MS-B86bl predicts that Ni2Co5Cu in Cmmm (remark: doubtful: it includes the strain energy of another functional's geometry) has a formation energy of 0.03 eV/atom.
PBE+U gives orthorhombic RhEu₃B₄ in Immm a formation energy of -0.07 eV/atom.
MACE-MPA-0 (machine-learned potential) gives rhombohedral AuCo₃Ca₂ in R3̄m a formation energy of -0.07 eV/atom.
DFT (r2SCAN) predicts that tetragonal CoScC₂ in P4/nmm has a formation energy of -0.42 eV/atom.
DFT (LDA) predicts that orthorhombic AlV₂ in Cmcm (remark: doubtful: it includes the strain energy of another functional's geometry) has a formation energy of -0.13 eV/atom.
DFT-PBEsol predicts that Co2PtNi3 in R-3m has a formation energy of -0.03 eV/atom.
rVV10 predicts that C23H11F5O2S2 in P-1 has a formation energy of -0.30 eV/atom.
hybrid DFT (HSE06) predicts that LaYNi4Si4 in Cmmm has a formation energy of -0.84 eV/atom.
BEEF-vdW predicts that Pd2Cd in C2/m has a formation energy of -0.33 eV/atom.
SevenNet-0 (machine-learned potential) gives MgTi3Fe4 in R-3m a formation energy of -0.29 eV/atom.
DFT-PBEsol predicts that orthorhombic NiPtFe₅Mn in Amm2 has a formation energy of 0.04 eV/atom.
DFT-PBEsol gives tetragonal Pb₂CaTe₃ in I4/mmm a formation energy of -0.79 eV/atom.
BLYP predicts that orthorhombic GaCu₂Y₂ in Cmmm (remark: doubtful: it includes the strain energy of another functional's geometry) has a formation energy of -0.42 eV/atom.
hybrid DFT (HSE06) predicts that trigonal Zn₂Ag₂Pb₃P₄ in P3̄m1 (remark: doubtful: it includes the strain energy of another functional's geometry) has a formation energy of 0.01 eV/atom.
TM gives orthorhombic PbCa₃Se₄ in Imma (remark: doubtful: it includes the strain energy of another functional's geometry) a formation energy of -1.70 eV/atom.
PBEsol+D3(BJ) predicts that monoclinic C₅H₄N₂S₂ in P2₁/m (remark: doubtful: it includes the strain energy of another functional's geometry) has a formation energy of 0.04 eV/atom.
DFT (r2SCAN) predicts that monoclinic C₂N₄O₄Te₃ in C2/c (remark: doubtful: it includes the strain energy of another functional's geometry) has a formation energy of 0.41 eV/atom.
DFT (r2SCAN) predicts that trigonal Bi₂TiHf₃As₂ in P3m1 has a formation energy of -0.72 eV/atom.
LAK gives tetragonal lead(II) tungstate in I4₁/amd a formation energy of -2.20 eV/atom. Experiment gives PbWO4 (stolzite, I41/a) a formation enthalpy of -268.1 kcal/mol.
DFT (LDA) predicts that V6PtAl in Pm-3 (remark: doubtful: it includes the strain energy of another functional's geometry) has a formation energy of -0.30 eV/atom.
mBEEF predicts that hexagonal CoCrGe in P6₃/mmc (remark: doubtful) has a formation energy of -0.15 eV/atom.
DFT-PBEsol predicts that La2InTe in Imma has a formation energy of -0.95 eV/atom.
DFT (LDA) predicts that C6H2B2Cl2O4 in P-1 has a formation energy of -0.89 eV/atom.
DFT (r2SCAN) gives tetragonal GaFe₇ in I4/mmm a formation energy of -0.07 eV/atom.